DFT results

When Cd4HgS4Se (space group R3m) is calculated with GGA-PBEsol, the softest optical mode frequency at q = 0 (negative if unstable) is 21.87 cm⁻¹.

We ran HISS on LaScNi2Sn2 (space group P-3m1) (under an applied pressure of 2 GPa) and found that its softest optical mode frequency at q = 0 (negative if unstable) is 97.90 cm⁻¹.

We ran MACE-MPA-0 (machine-learned potential) on Ta2VSi2Ge (space group Cmmm) and found that its softest optical mode frequency at q = 0 (negative if unstable) is -62.83 cm⁻¹.

We ran r²SCAN on α-magnesium sesquicarbide and found that its softest optical mode frequency at q = 0 (negative if unstable) is 109.5 cm⁻¹, its average high-frequency dielectric constant is 5.148 and its static refractive index n(0) averaged over directions is 2.269.

When RbCu3S2 (space group C2/m) is calculated with HSE, the softest optical mode frequency at q = 0 (negative if unstable) is 37.77 cm⁻¹.

We ran GGA-PBEsol on Cd4S2SeTe (space group I-4) and found that its softest optical mode frequency at q = 0 (negative if unstable) is 42.40 cm⁻¹.

We ran r²SCAN on VTaGe4 (space group C2/m) (at 5 GPa) and found that its softest optical mode frequency at q = 0 (negative if unstable) is 140.2 cm⁻¹.

We ran r²SCAN on Sc2Si2Se7 (space group C2/m) and found that its softest optical mode frequency at q = 0 (negative if unstable) is -127.1 cm⁻¹, its average high-frequency dielectric constant is 8.438 and its static refractive index n(0) averaged over directions is 2.905.

When HfAgCu4 (space group F-43m) is calculated with MACE-MPA-0 (machine-learned potential), the softest optical mode frequency at q = 0 (negative if unstable) is 90.11 cm⁻¹.

We ran rev-vdW-DF2 on Nb2PtS4Se2 (space group P3m1) and found that its softest optical mode frequency at q = 0 (negative if unstable) is 20.03 cm⁻¹.

When Ga2PSb (space group Pmn2_1) is calculated with r²SCAN, the softest optical mode frequency at q = 0 (negative if unstable) is 38.54 cm⁻¹, the direction-averaged lattice contribution to the thermal conductivity at room temperature is 23.01 W/mK and the κl,avg (300 K, no isotope scattering) is 23.70 W/mK.

We ran r²SCAN on MgCd5S6 (space group R3) (with the lattice vectors of MgCd5Se6) and found that its softest optical mode frequency at q = 0 (negative if unstable) is 52.71 cm⁻¹, its average high-frequency dielectric constant is 5.169 and its static refractive index n(0) averaged over directions is 2.273.

We ran GGA-PBEsol on MgCd2Zn5O8 (space group P3m1) and found that its softest optical mode frequency at q = 0 (negative if unstable) is 26.44 cm⁻¹, its direction-averaged lattice contribution to the thermal conductivity at room temperature is 11.22 W/mK, its lattice contribution to the thermal conductivity normal to the c axis at room temperature is 14.37 W/mK, its lattice thermal conductivity parallel to c (300 K) is 4.923 W/mK and its κl,avg (300 K, no isotope scattering) is 11.89 W/mK.

We ran r²SCAN on Cd5Se3Te2 (space group Imm2) and found that its softest optical mode frequency at q = 0 (negative if unstable) is 30.26 cm⁻¹.

We ran r²SCAN on MgHgTe2 (space group Pmn21) and found that its softest optical mode frequency at q = 0 (negative if unstable) is 17.33 cm⁻¹, its direction-averaged lattice contribution to the thermal conductivity at room temperature is 1.208 W/mK and its κl,avg (300 K, no isotope scattering) is 1.216 W/mK.

When SrPtP (space group P-6m2) is calculated with r²SCAN, the softest optical mode frequency at q = 0 (negative if unstable) is 107.0 cm⁻¹.

We ran GGA-PBEsol on orthorhombic tungsten diphosphide (-1% biaxial strain parallel to (001)) and found that its softest optical mode frequency at q = 0 (negative if unstable) is 167.3 cm⁻¹.

We ran PET-OMat-S (machine-learned potential) on Ti6CN5 (space group R32) and found that its softest optical mode frequency at q = 0 (negative if unstable) is 213.0 cm⁻¹.

When Ba2IrZnO6 (space group Fm-3m) (-2% biaxial strain parallel to (001)) is calculated with r²SCAN (remark: not the ground state), the softest optical mode frequency at q = 0 (negative if unstable) is 89.14 cm⁻¹.

When PdNiGe (space group P4/nmm) is calculated with rev-vdW-DF2, the softest optical mode frequency at q = 0 (negative if unstable) is 89.75 cm⁻¹.

When Hf2ZrGeO8 (space group C222) is calculated with GGA-PBEsol, the softest optical mode frequency at q = 0 (negative if unstable) is 106.2 cm⁻¹, the average high-frequency dielectric constant is 4.331 and the static refractive index n(0) averaged over directions is 2.081.

We ran GAM on HfTi2Sn (space group Pmmm) and found that its softest optical mode frequency at q = 0 (negative if unstable) is 114.8 cm⁻¹.

When LaBiRuAlO6 (space group R3) (under an applied pressure of 6 GPa) is calculated with GGA-PBEsol, the softest optical mode frequency at q = 0 (negative if unstable) is 114.7 cm⁻¹.

We ran LDA on SC16 gallium arsenide (space group Pa-3) (ε_[001] = +3%, uniaxial) and found that its softest optical mode frequency at q = 0 (negative if unstable) is 61.73 cm⁻¹.

We ran WC on LiCaAs (space group P-6m2) and found that its softest optical mode frequency at q = 0 (negative if unstable) is 94.87 cm⁻¹.

When Zn2PtAg (space group Pmmm) is calculated with GGA-PBEsol, the softest optical mode frequency at q = 0 (negative if unstable) is 75.74 cm⁻¹, the electron-phonon coupling constant λ is 0.336 and the electron mean free path λ (300 K) is 15.46 nm.

We ran GGA-PBEsol on V6GeAs (space group Pm-3) and found that its softest optical mode frequency at q = 0 (negative if unstable) is 152.3 cm⁻¹, its electron-phonon coupling constant λ is 0.694 and its electron mean free path λ (300 K) is 1.790 nm.

When SO2 (sulfur dioxide) (space group Aea2) is calculated with HSE06+D3(BJ), the softest optical mode frequency at q = 0 (negative if unstable) is 58.62 cm⁻¹.

We ran SOGGA on CaLaAuIn (space group F-43m) and found that its softest optical mode frequency at q = 0 (negative if unstable) is 46.19 cm⁻¹.

When BaS3 (space group Aea2) (+2.4% uniaxial strain along [010]) is calculated with r²SCAN, the softest optical mode frequency at q = 0 (negative if unstable) is 46.12 cm⁻¹, the average high-frequency dielectric constant is 4.517 and the static refractive index n(0) averaged over directions is 2.125.

We ran HSE on Sr6S5Te (space group C2/m) and found that its softest optical mode frequency at q = 0 (negative if unstable) is 78.84 cm⁻¹.

When Pb5HgSe3Te3 (space group P3m1) is calculated with GGA-PBEsol, the softest optical mode frequency at q = 0 (negative if unstable) is 23.57 cm⁻¹.